DFT results

Crystal; Symmetry; Case; Theory; Surface energy σ [J m-2]
Au3Cu; Pm-3m; (111) surface, 4.6 Å film; CHGNet 0.3.0 (machine-learned potential); 0.40